Calculations on Ti2MoGe2 [C2/m] with r2SCAN meta-GGA yield a mean distance from the Ge site to its 12 nearest neighbours of 2.893 Å.
Calculations on La3FeGe [P4mm] (at the lattice parameters of La3FeSn) with r2SCAN meta-GGA yield a mean distance from the Ge site to its 12 nearest neighbours of 3.713 Å.